DFT results

We ran DFT-r2SCAN on cubic Cr2Ru (Fd-3m, No. 227) and found that its nearest-neighbour Cr–Cr distance is 2.34 Å and its first-neighbor distance r(Cr–Ru) is 2.74 Å.

When trigonal RbSrPuBr6 (P-31c, No. 163) is calculated with r²SCAN+U, the unsigned on-site spin magnetic moment (Pu, w/ SOC) is 4.65 Bohr magnetons and the net spin moment μS from a spin-orbit calculation is 4.86 μB per formula unit.

When Sr4SeS3 (Pm-3m) is calculated with r²SCAN+rVV10 shifted to the HSE06 gap, the direct absorption onset at α = 10 μm⁻¹ is 3.98 eV, the absorption coefficient at 589 nm from direct transitions is 0.00 per μm and the ideal solar conversion efficiency of a 0.5 micron thick PV cell without phonon-assisted absorption is 0.4 %.

When monoclinic CaPuBr4 (C2/m, No. 12) is calculated with r²SCAN+rVV10, the formation energy is -2.02 eV per atom.

We ran DFT-r2SCAN on tetragonal Sr2MgGa3Ge4 (P-4m2, No. 115) and found that its ⟨V_Bader⟩(Sr) is 20.1 Å³, its ⟨V_Bader⟩(Mg) is 7.4 Å³, its ⟨V_Bader⟩(Ga) is 19.9 Å³ and its ⟨V_Bader⟩(Ge) is 28.7 Å³.

We ran DFT-r2SCAN on monoclinic La3MgRh (C2/m, No. 12) and found that its ε2^inter(0.5 eV) is 63, its ε2^inter(0.75 eV) is 49, its ε2^inter(1 eV) is 41, its ε2^inter(1.25 eV) is 35, its ε2^inter(1.5 eV) is 29 and its ε2^inter(2 eV) is 17.

When triclinic Ba5La3Ga4O16 (P1, No. 1) is calculated with DFT-r2SCAN, the magnetic moment is 0.03 μB per atom.

When tetragonal Ba2IrPtGe (P4/nmm, No. 129) is calculated with DFT-r2SCAN, the germanium 4s occupation number per atom is 1.6, the centre of gravity of the occupied Ge 4s states with respect to the Fermi energy is -9.07 eV, the germanium 4p occupation number per atom is 3.2 and the centre of gravity of the occupied Ge 4p states with respect to the Fermi energy is -3.45 eV.